| Compound | System | Functional | Remark | Result |
|---|---|---|---|---|
| clean TiN(100) surface | reaction [CH3O]* + Mo(NtBu)2(NMe2)2 → NMe2* + [CH3O]Mo(NtBu)2(NMe2) (Mo(NtBu)2(NMe2)2 = bis(tert-butylimido)bis(dimethylamido)molybdenum) at a full inhibitor layer of trimethoxy(propyl)silane (bound by Si(nPr)(OMe)3 → SiC5H13O2* + CH3O*; 1.7 per nm²), less one molecule per cell,, 10 Pa gas pressure, 1.78 nm² cell | transition-state theory on rev-vdW-DF2//r²SCAN+rVV10 | not checked against measurements; from a constrained structure, not a true saddle; in the adsorbed product the ligand only bridges to the surface; the constraint may raise the top; the products lie above the transition state; with estimated vibrations | log10 of the rate constant of the reverse reaction in s⁻¹ at 250 °C 8.8 |
| clean Mo(110) | reaction MoCl5 → MoCl4* + Cl* at a full inhibitor layer of diethyl sulfide (bound by Et2S → C2H5S* + C2H5*; 2.6 per nm²), less one molecule per cell,, 10 Pa gas pressure, 1.54 nm² cell | transition-state theory on rev-vdW-DF2//r²SCAN+rVV10 | not checked against measurements; an unconfirmed saddle; its electronic state is in doubt; the inhibitors move aside, over an unknown barrier; the reference layer relaxed to a lower form; with estimated vibrations | log10 of the rate constant of the reverse reaction in s⁻¹ at 400 °C 10.6 |
| a-Si3N4 surface bearing 4.3 NH2 groups and 4.3 NH groups per nm² | reaction [C5H7O2]* + Mo(C6H6)2 → [C5H7O2]Mo(C6H6)* + C6H6 at a full inhibitor layer of acetylacetone (enol) (bound by Hacac + NH2* → C5H7O2* + NH3; 3.4 per nm²), 10 Pa gas pressure, 1.16 nm² cell | transition-state theory on r²SCAN+rVV10 | not checked against measurements; from a constrained structure, not a true saddle; its edge-sharing tetrahedra may be unusually reactive; one patch of a glass that a learned potential made; the slab has a lower form; the top may be a constrained point on the way into the layer; with estimated vibrations | log10 of the rate constant of the reverse reaction in s⁻¹ at 250 °C 8.8 |
| amorphous HfO2 with 6.7 OH per 100 Å² of surface | reaction O-H* + Hf(OtBu)4 → O-Hf(OtBu)3* + tBuOH (Hf(OtBu)4 = tetrakis(tert-butoxo)hafnium) at a full inhibitor layer of trimethoxy(propyl)silane (bound by Si(nPr)(OMe)3 + H* → SiC5H13O2* + CH4O; 2.5 per nm²), less one molecule per cell,, 10 Pa gas pressure, 1.19 nm² cell | transition-state theory on ωB97M-V//r²SCAN+rVV10 | not checked against measurements; from a constrained structure, not a true saddle; one patch of a glass that a learned potential made; the top may be a constrained point on the way into the layer; with estimated vibrations | log10 of the rate constant of the reverse reaction in s⁻¹ at 250 °C 7.0; log10 of the reactive sticking probability at 250 °C -9.7 |